Within r²SCAN, Sr₂Zn₄Sn₃Ge [P4̄m2, no. 115] is found to have a mean net atomic charge of Sr from Bader analysis of 1.40 e, a mean net atomic charge of Zn from Bader analysis of -0.08 e, a mean net atomic charge of Sn from Bader analysis of -0.63 e and a mean net atomic charge of Ge from Bader analysis of -0.61 e.
Within r²SCAN, YMgAg₂ [Fm3̄m, no. 225] is found to have a DOS at E_F of 0.65 per eV per atom.
Within r²SCAN, LaCu₂SnN [Cmcm, no. 63] is found to have a modulus of rigidity (G) of 41.9 GPa, a Young modulus of 110 GPa, a negative ratio of transverse to axial strain of 0.32, a mass per unit volume of 7.53 g/cm³, a hydrostatic bulk modulus of 96.9 GPa and a universal anisotropy of 1.0.
AmOBr (americium(III) oxybromide) [P4/nmm, no. 129] was studied in r²SCAN, where its minimum Am–O interatomic distance equals 2.32 Å and its minimum Am–Br interatomic distance equals 3.22 Å.
ordered Ba₀.₅Ca₀.₅Te [P6₃/mmc, no. 194] was studied in r2SCAN+rVV10, where its electron effective mass equals 0.49 m0.
Within HSE, Na₂LiGdBr₆ [R3, no. 146] is found to have a calculated minimum vertical gap between the valence and conduction bands of 5.48 eV.
Within r²SCAN, Ba₃NiC₄ [C2/m, no. 12] is found to have an ω_p of 2.74 eV, a r.m.s. Fermi speed of 3.85 ×10⁵ m/s, a bulk resistivity × electron mean free path of 27.6 ×10⁻¹⁶ Ω m², a lowest Drude plasma frequency of 2.12 eV, a Drude plasma energy (maximum over directions) of 3.25 eV and a figure of merit ρλ along the optimal transport axis of 18.9 ×10⁻¹⁶ Ω m².
Within r²SCAN, ε-lutetium(III) sulfide is found to have a 11 component of the elastic stiffness tensor in Voigt notation of 126 GPa, a 12 component of the elastic stiffness tensor in Voigt notation of 65.7 GPa, a 13 component of the elastic stiffness tensor in Voigt notation of 58.6 GPa, a 33 component of the elastic stiffness tensor in Voigt notation of 120 GPa, a 44 component of the elastic stiffness tensor in Voigt notation of 41.4 GPa and a 14 component of the elastic stiffness tensor in Voigt notation of -3.5 GPa.
Within r²SCAN, tetragonal YC2 [I4/mmm] (remark: metallic, and in good metals electrons carry most of the heat) is found to have an electronic thermal conductivity from the Wiedemann–Franz law at 300 K of 51 W/(m·K), a Pugh ratio (K/G) of 2.55, a longitudinal sound velocity v_L of 6.37 km s⁻¹, a transverse acoustic velocity of 3.23 km s⁻¹, a mean acoustic wave velocity of 3.62 km s⁻¹, a Debye temperature of 448 K and an amorphous limit of the lattice thermal conductivity of 1.2 W/(m·K).
RbCu2TaTe4 [Ama2] was studied in r2SCAN+rVV10, where its electric field gradient V_zz at Rb equals -0.92 ×10²¹ V/m², its EFG asymmetry parameter η at the Rb site equals 0.07, its unsigned quadrupole coupling constant (QCC) of Rb equals 2.96 MHz, its highest nuclear quadrupole resonance frequency of rubidium equals 1.48 MHz, its electric field gradient V_zz at Ta equals -3.46 ×10²¹ V/m² and its EFG asymmetry parameter η at the Ta site equals 0.24.
TlSr₂IO₆ [R3, no. 146] was studied in r²SCAN, where its electric field gradient V_zz at Tl equals 5.63 ×10²¹ V/m², its EFG asymmetry parameter η at the Tl site equals 0.00, its electric field gradient V_zz at I equals 0.85 ×10²¹ V/m², its EFG asymmetry parameter η at the I site equals 0.00, its unsigned quadrupole coupling constant (QCC) of I equals 14.1 MHz and its highest nuclear quadrupole resonance frequency of iodine equals 4.24 MHz.
YRhIrB2 [I-4m2] was studied in r²SCAN, where its volume per atom equals 13.9 Å³/atom.
Within r2SCAN+rVV10, Tl₄Cu₃Br₁₀ [I4/mmm, no. 139] is found to have a volume per atom of 27.2 Å³/atom.
Within r2SCAN shifted to the HSE06 gap, Sr3SiP4 [Pnma] is found to have a refractive index at 589 nm for light polarized along a of 4.02, an index of refraction for b-polarized light (589 nm) of 4.78 and a n_c(589 nm) of 3.67.
Within r2SCAN+rVV10, NaTl2HgCl5 [Cmc21] is found to have a 6s orbital population per Tl atom (occupied states) of 1.9, a normalized first moment of the occupied Tl 6s projected density of states about the VBM of -3.15 eV, a 6p orbital population per Tl atom (occupied states) of 0.8, a 5d orbital population per Hg atom (occupied states) of 10, a normalized first moment of the occupied Hg 5d projected density of states about the VBM of -5.82 eV and a 3p orbital population per Cl atom (occupied states) of 5.5.
HfTiFeCo [F4̄3m, no. 216] was studied in r²SCAN, where its unsigned on-site spin magnetic moment (Hf, w/ SOC) equals 0.26 μB, its unsigned on-site spin magnetic moment (Ti, w/ SOC) equals 0.63 μB, its unsigned on-site spin magnetic moment (Fe, w/ SOC) equals 1.42 μB, its unsigned on-site spin magnetic moment (Co, w/ SOC) equals 1.29 μB and its net spin moment μ_S from a spin-orbit calculation equals 1.09 μB per formula unit.